Computed values

- NbBSe (R-3m), neutral Se vacancy, 24-atom cell: LAK mean density of states in a window of roughly ±0.4 eV centred on EF 0.233 states/eV per atom
- trigonal Li2BaMnV2O8 (P-3, trigonal), neutral Li interstitial, pure-element reservoirs, 42-atom supercell: PBEsol E_f 0.2 eV
- orthorhombic Al2AsSb (Pmm2, orthorhombic), neutral antisite Al on the As sublattice (site 2 of 2), calculated in a cell of 48 atoms: r2SCAN theoretical widest band gap in the vicinity of the Fermi level 0.856 eV, theoretical ε(lowest unoccupied) − ε(highest occupied) 0.000 eV
- cubic Cs2TaI6 (Fm-3m, cubic), (111) surface, 19.7 Å thick: PBEsol surface energy γ 0.1 J m-2
- monoclinic InAl2N3 (Cc, monoclinic), (010) surface, 9.7 Å thick: r²SCAN+D3(BJ) surface energy γ 2.3 J m-2
- monoclinic Ti2ZrMoSe8 (C2/m, monoclinic), free-standing 2D crystal, 1 monolayer: rVV10 cleavage energy 0.5 J m-2
- La2Pt4GaAl3 (P-4m2): optB86b-vdW mean density of states in a window of roughly ±0.4 eV centred on EF 0.699 states/eV per atom
- Pt5NiGe3 (Amm2), (010) surface, 17.3 Å film: PBEsol surface energy γ 1.4 J m-2